Computed values

Task: estimate the HSE06 result for FeNi4 (Immm, no. 71) (+3% biaxial strain in the (100) plane).
Answer: density of states within about 0.2 eV of the Fermi level 0.382 states/eV per atom, spin polarisation near the Fermi level -38.50 %, largest spin moment on one atom 3.374 μB, energy relative to the unstrained cell 18.35 meV/atom and mean in-plane stress, positive in tension 8.039 GPa

Task: estimate the HSE06+D3(BJ) result for C6N6O3 (P63/m) (at 4 GPa).
Answer: volume 11.0 Å³ per atom